Si(100)-(2×1), with one Cl on each dimer atom, etch step (*Si)2GeCl2 + HCl(g) → (*Si)GeCl3 + *SiH (HCl breaking the Ge-Si back bond; once the site has reacted with 1 Cl2; Ge in place of the reacting Si atom), 1.18 nm² cell
functional: r²SCAN+rVV10
remark: this method missed its lab check on barriers; a lower path may exist; includes the strain of a crowded layer
ΔE‡ relative to the adsorbed state: 1.64 eV
energy of the transition state relative to the isolated reactants: 1.38 eV
E$_b$,rev: 2.11 eV

otherwise clean Si(001)-2×1, with its top layer of Ge, reaction CH(CH3)2* → H* + C3H6(g) (β-hydride elimination; the group's β H atom goes to a surface Ge atom that is two bonds from its site) at the two atoms of one dimer (Ge-CH(CH3)2 and Ge-H), 2.36 nm² supercell
functional: rev-vdW-DF2//r²SCAN+rVV10
remark: not checked against measurements; a spin crossing wasn't calculated; a state with two lone dangling bonds may have a lower, spin-polarized form
reaction barrier: 1.64 eV
reverse energy barrier from the product state before desorption: 0.61 eV
effective activation barrier E$_{eff}$ (maximum height of any state above any preceding state, desorption included): 1.97 eV

β-Si3N4(0001) with 6.0 NH2 and 6.0 NH per nm², etch step (*N)ZrF3 + HF(g) → *NH + ZrF4(g) (HF breaking the last Zr-N back bond; once the site has reacted with 2 HF; Zr in place of the reacting Si atom; the site also has a dative bond to *NH2), 1.50 nm² cell
functional: RPBE//r²SCAN+rVV10
remark: r2SCAN+rVV10 missed its lab check on barriers; a lower adsorbed state, with the proton already passed, may exist
intrinsic activation barrier (referenced to the adsorbed reactants): 0.91 eV

bare TiN(100), reaction Mo(NtBu)2(NMe2)2 → Mo(NtBu)2(NMe2)* + NMe2* (Mo(NtBu)2(NMe2)2 = bis(tert-butylimido)bis(dimethylamido)molybdenum) at a full inhibitor layer of acetylacetone (enol) (bound by Hacac → C5H7O2* + ½ H2; 3.4 per nm²), 1.78 nm² cell
functional: optB88-vdW//r²SCAN+rVV10
remark: not checked against measurements; from a constrained structure, not a true saddle; its electronic state is in doubt
ΔE‡ (from the adsorbed state): 4.30 eV

unpassivated Ir(111) surface, reaction OH* → O* + H* (ligand's decomposition on a metal; following H2O → OH* + H), 1.02 nm² surface cell
functional: r²SCAN+rVV10
activation energy barrier (E$_a$): 1.03 eV
energy barrier of the reverse step: 1.29 eV

amorphous GeO2, reaction Ge-O + HF → Ge-F + H-O of one molecule with one Ge-O bond, at one 1.76 Å bond picked for a low transition state, with the attacked Ge bonded to 4 O, and the leaving O to 2 Ge at an angle of 110° to the bond
functional: r²SCAN+rVV10
remark: barely checked against measurements; a learned potential made the glass; other bonds change too; probably about 0.2 eV too low, to judge by coupled cluster on molecules; the attacked bond doesn't fully break
barrier height from the molecule's lowest-energy configuration adjacent to the bond: 0.63 eV

amorphous Al$_2$O$_3$ surface with an OH density of 7.2 nm⁻², reaction [C2H3O2]* + Mo(C6H6)2 → [C2H3O2]Mo(C6H6)* + C6H6 at a full inhibitor layer of acetic acid (bound by AcOH + OH* → C2H3O2* + H2O; 5.4 per nm²), less one molecule per cell,, 1.11 nm² supercell
functional: r²SCAN+rVV10
remark: not checked against measurements; a lower path may exist; from a constrained structure, not a true saddle; one patch of a glass that a learned potential made; the constraint may raise the top; the reference layer relaxed to a lower form; the slab has a lower form; the true top may be higher
ΔE‡ (from the adsorbed state): 2.48 eV

amorphous TiO$_2$ surface with an OH density of 4.1 nm⁻², reaction C4H12NOSi* + H* → C4H13NOSi at a full inhibitor layer of bis(dimethylamino)dimethylsilane (bound by SiMe2(NMe2)2 + H* → SiC4H12N* + C2H7N; 2.0 per nm²), 1.46 nm² supercell
functional: optB88-vdW//r²SCAN+rVV10
remark: r2SCAN+rVV10 missed its lab check on layers' densities and losses; a higher saddle may lie on the way; one patch of a glass that a learned potential made
kinetic barrier: 0.87 eV

α-cristobalite SiO2(101) with 4.9 single silanols per nm², etch step (*O)SiF3 + H2O(g) → *OH + SiF3(OH)(g) (H2O breaking the last Si-O back bond; once the site has reacted with 2 HF), 1.63 nm² cell
functional: HSE06-D3(BJ)//r²SCAN+rVV10
remark: r2SCAN+rVV10 missed its lab check on barriers
ΔE‡ relative to the adsorbed state: 1.36 eV
energy of the transition state relative to the isolated reactants: 0.74 eV
transition-state energy relative to the adsorbed products: 1.04 eV

clean (0001) facet of Ru, reaction aniline → C6H6N* + H* (by C-H scission), 1.01 nm² supercell
functional: rev-vdW-DF2//r²SCAN+rVV10
remark: r2SCAN+rVV10 missed its lab check on barriers
ΔE‡ (from the adsorbed state): 0.90 eV
apparent barrier (transition state vs. separated reactants): -2.13 eV

amorphous InGaZnO4 with 6.9 OH per nm², reaction O-GaCl2* + H2O → O-GaCl(OH)* + HCl (co-reactant's ligand exchange; following O-H* + GaCl3 → O-GaCl2* + HCl; the grafted Ga is bonded to one O and one OH of the surface), 1.16 nm² cell
functional: r²SCAN+rVV10
remark: this method missed its lab check on barriers; one patch of a glass that a learned potential made; the barrier may be largely the molecule's release from another site
transition-state energy above the adsorbed reactants: 1.20 eV
ΔE‡ relative to separated reactants: 0.20 eV
reverse energy barrier from the product state before desorption: 0.01 eV
effective activation barrier E$_{eff}$ (maximum height of any state above any preceding state, desorption included): 1.73 eV

AlN(0001), with NH2 on three in four of the top Al atoms and NH3 on the rest, carrying the product of N-H* + Mo(NtBu)2(NMe2)2 → N-Mo(NtBu)2(NMe2)* + HNMe2, reaction Mo(NtBu)2(NMe2)* + H2 → MoH(NtBu)2* + HNMe2, 1.00 nm² supercell
functional: ωB97M-V//r²SCAN+rVV10
remark: not checked against measurements; the adsorbed and transition states count from slightly different forms of the surface; the polar slab has an unscreened field; the precursor's own reaction is doubtful; the reference surface relaxed to a lower form
ΔE‡ (from the adsorbed state): 1.90 eV

H-covered Si$_{0.75}$Ge$_{0.25}$(001)-(2×1) under −1.0% epitaxial strain, commensurate with Si, reaction H* + H* → H2(g) (recombinative desorption) at the two atoms of one dimer (Si-H and Si-H), 2.36 nm² surface cell
functional: RPBE//r²SCAN+rVV10
remark: r2SCAN+rVV10 missed its lab check on barriers; one random arrangement of the alloy
activation energy barrier (E$_a$): 2.52 eV
energy barrier of the reverse surface reaction, from adsorbed products: 0.72 eV

otherwise clean GaN(11$\bar{2}$0) surface, reaction H2(g) + C2H5* → H* + C2H6(g) (exchange with a surface group; the molecule's H atom bonds to the surface group's C atom, and the rest of the molecule stays on the surface) at a surface Ga atom, neighbouring N site occupied by H, cell area 1.14 nm²
functional: r²SCAN+rVV10
remark: not checked against measurements
transition-state energy relative to the adsorbed state: 1.56 eV
apparent activation energy (TS relative to the separated reactants): 1.42 eV
energy barrier of the reverse surface reaction, from adsorbed products: 1.87 eV
ΔE‡_overall, largest rise from any state to a subsequent one, desorption step included: 1.56 eV

otherwise Cl-terminated Ge(001)-(2×1), reaction Cl* + H* → HCl(g) (recombinative desorption) at the two atoms of one dimer (Ge-Cl and Ge-H), 2.56 nm² surface cell
functional: HSE06-D3(BJ)//r²SCAN+rVV10 with a ωB97M-V cluster correction
remark: r2SCAN+rVV10 missed its lab check on barriers
activation energy barrier (E$_a$): 1.83 eV
energy barrier of the reverse surface reaction, from adsorbed products: 0.37 eV
ΔE‡_overall, largest rise from any state to a subsequent one, desorption step included: 1.99 eV

hydroxylated monoclinic ZrO$_2$($\bar{1}$11) with 4.5×10¹⁴ cm⁻² bridging OH groups, reaction O-Zr(NMe2)3* + H2O → O-Zr(NMe2)2(OH)* + HNMe2 (co-reactant's ligand exchange; following O-H* + Zr(NMe2)4 → O-Zr(NMe2)3* + HNMe2; the grafted Zr is bonded to two O of the surface), 1.33 nm² surface cell
functional: rev-vdW-DF2//r²SCAN+rVV10
remark: r2SCAN+rVV10 missed its lab check on barriers; a higher saddle may lie on the way; the barrier may be largely the molecule's release from another site
transition-state energy relative to the adsorbed state: 1.16 eV
apparent activation energy (TS relative to the separated reactants): 0.06 eV
energy barrier of the reverse surface reaction, from adsorbed products: 0.87 eV

bare HfO$_2$($\bar{1}$11) slab of the monoclinic polymorph, reaction MoF6 → MoF5* + F* (dissociative adsorption), 1.31 nm² surface cell
functional: ωB97M-V//r²SCAN+rVV10
remark: r2SCAN+rVV10 missed its lab check on barriers; a higher saddle may lie on the way; a lower path may exist; the saddle covers only a later part of the step
ΔE‡ (from the start of the path): 0.71 eV
apparent activation energy (TS relative to the separated reactants): -3.70 eV
overall activation energy, largest rise from any state to a later one: 0.71 eV

a-Si$_2$N$_2$O (1.7 NH$_2$ nm⁻², 3.4 OH nm⁻², 3.4 NH nm⁻²), etch step (*NH)(*O)SiF2 + HF(g) + HF(g) → (*O)SiF3···*NH2 + HF(g) (HF adding across the Si-N back bond, with a second HF as the proton's relay; once the site has reacted with 1 HF), Si site with initial bond lengths Si–F 1.58 and 1.60 Å, Si–O 1.62 Å, Si–N 1.68 Å, 1.18 nm² cell
functional: RPBE//r²SCAN+rVV10
remark: r2SCAN+rVV10 missed its lab check on barriers; a higher saddle may lie on the way; its edge-sharing tetrahedra may be unusually reactive; one patch of a glass that a learned potential made; one site of one small amorphous model; the surface is metastable, as it has a lower form
intrinsic activation barrier (referenced to the adsorbed reactants): 0.96 eV
E(TS) − E(separated reactants): 0.37 eV
backward activation energy E$_a$,b (adsorbed products as reference): 0.47 eV
ΔE$_{overall}$ (maximum of later-state minus earlier-state energy, incl. desorption): 0.96 eV

(0001) surface of titanium carrying 3.4 F per nm² on the terrace, etch step *TiF2 + *F → TiF3(g) (the Ti is an adatom, and takes F from the terrace), 1.19 nm² surface cell
functional: rev-vdW-DF2//r²SCAN+rVV10
remark: not checked against measurements; a higher saddle may lie on the way; its electronic state is in doubt; r2SCAN+rVV10's magnetism here may be an artefact; the saddle may be that of another motion
forward activation energy: 0.58 eV
energy barrier of the back reaction from an intermediate: 0.43 eV

diamond (111) face with all other surface sites capped by H atoms, reaction C2H4(g) → C2H4* (addition to dangling bonds; one C atom bonds to the bare site) at a bare C atom, neighbouring C site occupied by H, cell area 0.88 nm²
functional: ωB97M-V//r²SCAN+rVV10 with a CCSD(T) cluster correction
remark: r2SCAN+rVV10 missed its lab check on barriers; a barrierless path may exist
transition-state energy relative to the adsorbed state: 0.37 eV
apparent activation energy (TS relative to the separated reactants): 0.15 eV
energy barrier of the reverse step: 0.82 eV
overall activation energy, largest rise from any state to a later one: 0.37 eV

clean (110) facet of W, reaction RuCpEt(CO)2 → Ru(C5H5)Et(CO)* + CO* (RuCpEt(CO)2 = dicarbonyl(cyclopentadienyl)(ethyl)ruthenium), 1.13 nm² supercell
functional: optB88-vdW//r²SCAN+rVV10
remark: r2SCAN+rVV10 missed its lab check on barriers; a higher saddle may lie on the way; an unconfirmed saddle
ΔE‡ (from the adsorbed state): 0.17 eV
apparent barrier (transition state vs. separated reactants): -3.46 eV

unpassivated Al(111) surface, reaction Ru(dmbd)(CO)3 → Ru(dmbd)(CO)2* + CO* (dissociative adsorption; dmbd = 2,3-dimethylbutadiene), 1.10 nm² surface cell
functional: r²SCAN+rVV10
remark: this method missed its lab check on barriers; a higher saddle may lie on the way
transition-state energy relative to the adsorbed state: 0.53 eV
apparent activation energy (TS relative to the separated reactants): 0.13 eV
energy barrier of the reverse step: 0.55 eV
overall activation energy, largest rise from any state to a later one: 0.53 eV